Simulation summary

interstitial Fe atom in OSG (SiCOH) with two methyl groups per three Si atoms, charge +1, mean over cells / DD-PBE0 on r2SCAN geometries (remark: not checked against measurements; the glass is a bond-switching model) / effective migration barrier over 10 Å, measured from the lowest site 0.86 eV
an extra Ru atom in amorphous ZrSiO4, charge 0, mean over cells / r2SCAN+rVV10 on r2SCAN geometries (remark: not checked against measurements; a learned potential made the glass; an electronic state is unsure) / effective migration barrier over 10 Å, measured from the lowest site 2.02 eV